Simulation summary

## KMn3 [P63/mmc]
r²SCAN results
ΔH_f: 0.58 eV per atom